Simulation summary

## cobalt indium titanium sulfide CoInTiS3 [P2_1/m], (0 0 1) facet, outermost layer S, subsurface TiS
r2SCAN meta-GGA results
m_loc of the uppermost Co sites: 1.71 Bohr magnetons